Q: What does HSE06 give for Pd6OsZn (P4/mmm)?
A: The density of states within about 0.2 eV of the Fermi level is 0.401 states/eV per atom.

Task: estimate the r²SCAN result for C11b NbSi2 (I4/mmm).
Answer: density of states within about 0.2 eV of the Fermi level 0.287 states/eV per atom and mean Fermi velocity 7.327 10⁵ m/s

Q: What does LDA give for Cu3In2 (P-3m1)?
A: The density of states within about 0.2 eV of the Fermi level is 0.246 states/eV per atom.

Q: What does HSEsol give for SnCo2Mn (Fm-3m) (+1% isotropic strain within the (111) plane)?
A: The density of states within about 0.2 eV of the Fermi level is 0.566 states/eV per atom, the spin polarisation near the Fermi level is -49.91 % and the largest spin moment on one atom is 3.803 μB.
As measured, unstrained SnCo2Mn (L2_1, Fm-3m) has an ordered moment of 3.6 μB (for Mn).